crystal  space group  case  theory  result  lab value
Au4MgGe  P-6m2  -  SevenNet-l3i5 (machine-learned potential)  lowest optical phonon at the zone centre (negative if imaginary) 17.73 cm⁻¹  -
WC-type VN  P-6m2  -  vdW-DF-cx  lowest optical phonon at the zone centre (negative if imaginary) 578.4 cm⁻¹  -
Mo3N2  R-3m  -  PET-MAD-S 1.6 (machine-learned potential)  lowest optical phonon at the zone centre (negative if imaginary) -52.42 cm⁻¹  -
SrNaP  #189  (0001) in-plane biaxial strain of -0.5%  PBE  lowest optical phonon at the zone centre (negative if imaginary) 86.90 cm⁻¹  -
GaInAs2  #156  (0001) in-plane biaxial strain of -0.8%  r2SCAN  lowest optical phonon at the zone centre (negative if imaginary) 37.42 cm⁻¹  -
ScY  #187  +2.4% equibiaxial strain in (0001), other strain components zero  PBE  lowest optical phonon at the zone centre (negative if imaginary) 112.9 cm⁻¹  -
Al3PAs2  #156  -  PET-OMat-S (machine-learned potential)  lowest optical phonon at the zone centre (negative if imaginary) 48.06 cm⁻¹  -
Ga5InS6  #8  -  PET-MAD-S 1.6+D3(BJ) (machine-learned potential)  lowest optical phonon at the zone centre (negative if imaginary) 65.63 cm⁻¹  -
PtNi3Ge2Si2  Pm  -  PET-OMat-S (machine-learned potential)  lowest optical phonon at the zone centre (negative if imaginary) 95.35 cm⁻¹  -
HgCuO2  #156  -  PBEsol  lowest optical phonon at the zone centre (negative if imaginary) 30.27 cm⁻¹  -
MoTiC2  #123  -  MACE-MPA-0 (machine-learned potential)  lowest optical phonon at the zone centre (negative if imaginary) 178.8 cm⁻¹  -
lead(II) metasilicate  #221  (111) in-plane biaxial strain of +0.8%  PBE  lowest optical phonon at the zone centre (negative if imaginary) 84.85 cm⁻¹; mean electronic relative permittivity 5.971; long-wavelength refractive index (mean over directions) 2.443; birefringence (extraordinary less ordinary index) 0.001  unstrained PbSiO3 (alamosite, P2/c): size of the birefringence = 0.021 (single crystal, at 589 nm); unstrained PbSiO3 (monoclinic): refractive index = 1.961 (at 589 nm, single value)